Q: What does PBE0-D3(BJ)//ωB97X-D3(BJ) give for the gas-phase dissociative ionization e⁻ + n-C4F9 → n-C3F7 + CF2⁺ + 2 e⁻ (parent molecule: nonafluorobutyl radical) (remark: not checked against measurements)?
A: The thermochemical threshold energy at 0 K is 13.46 eV.